Task: estimate the r2SCAN result for tetragonal GaAl2Sb3 (space group I-4m2, #119) (under 1 GPa).
Answer: change in volume -1.729 %